| crystal | case | method | lowest unoccupied energy level of the slab relative to vacuum after the reaction step and removal of any gaseous product [eV] |
|---|---|---|---|
| (101)-oriented SiO2 in the alpha-cristobalite phase with 4.9 surface Cl atoms per nm² | etch step (*O)3SiCl + HF(g) + H2O(g) → (*O)2SiClF + *OH + H2O(g) (HF breaking the Si-O back bond, with H2O as the proton's relay), 1.63 nm² cell | HSE06-D3(BJ)//r2SCAN+rVV10 | -1.46 |